First-principles data

Ge3SiO8 (P2), +1% biaxial strain in the (001) plane, other dimensions held by GLLB-SC → electron band mass 0.30 m_0
Mg₃Be₃Zn₂S₈ (C2/m), at 4 GPa by WC → electron band mass 0.38 m_0
ScTaO₄ (I4₁/a), +1.12% shear strain between [110] and [001] by DFT-PBE (remark: doubtful: the result may have an error that comes from the set-up or the analysis) → electron band mass 1.74 m_0
HfZrCl8 (P2) by DFT (LDA) → electron band mass 2.57 m_0
Y₂O₃ (P4̄2₁c), +0.8% biaxial strain in the (110) plane by DFT-r2SCAN → electron band mass 0.53 m_0
CuAlGeSe4 (I-4), -2% biaxial strain in the (100) plane by vdW-DF-C09 → electron band mass 0.50 m_0
CsRbSc2Se4 (C2/m), -1.5% uniaxial strain along [001], other dimensions held by DFT-PBE (remark: doubtful) → electron band mass 0.62 m_0
LaGeNO₂ (I2₁2₁2₁) by DFT-r2SCAN → electron band mass 0.35 m_0